## Cl-covered Si(001)-2×1, reaction GeCl2(g) + Cl* → GeCl3* (insertion in a surface bond) at a surface Si atom, 2.36 nm² cell
HSE06-D3(BJ)//r2SCAN+rVV10 results
remark: not checked against measurements
energy barrier relative to the adsorbed reactants: 0.90 eV
transition-state energy relative to the separated reactants: 0.46 eV
reverse activation energy: 0.94 eV
overall barrier height, max(E$_j$ − E$_i$) over all states i and later states j: 0.90 eV

## methylated amorphous SiO$_2$ with 2.8 Si-CH$_3$/nm² and 1.4 OH/nm² (model of SiOCH), reaction O-H* + SiH3(NiPr2) → O-SiH3* + HNiPr2 (SiH3(NiPr2) = (diisopropylamino)silane), 1.45 nm² cell
optB88-vdW//r2SCAN+rVV10 results
remark: r2SCAN+rVV10 missed its lab check on barriers; one patch of a glass that a learned potential made; the slab may have a lower form
activation energy from the adsorbed state: 0.29 eV
transition-state energy relative to the separated reactants: -0.67 eV